Computed values

Task: estimate the HISS result for N_O defect near the interface between amorphous Al$_2$O$_3$ and the amorphous In$_3$GaZn$_2$O$_8$ beneath it (at a depth of 0.1 Å in amorphous In$_3$GaZn$_2$O$_8$ from interface 1) (remark: one site in one model; a metastable level in HSE06; the glass itself may hold the carrier; includes a wider rearrangement of the stack; its depth differs with its charge; the same calculation in HSE06 missed its lab check).
Answer: transition level above valence band of amorphous In3GaZn2O8 (+2/+1) 3.13 eV